FeBrCl (space group #17) | r²SCAN+rVV10 | exfoliation energy 12.3 meV/Å² | exfoliation energy without the dispersion term 2.8 meV/Å²
Te4O9 (space group R-3) | r²SCAN+D4 | exfoliation energy 28.8 meV/Å² | exfoliation energy without the dispersion term 14.7 meV/Å²
PbBi2S4 (lead bismuth sulfide) (space group #166) | r²SCAN+rVV10 | exfoliation energy 17.5 meV/Å² | exfoliation energy without the dispersion term 3.1 meV/Å²
NbSeS2 (space group #11) | optB86b-vdW | exfoliation energy 27.9 meV/Å²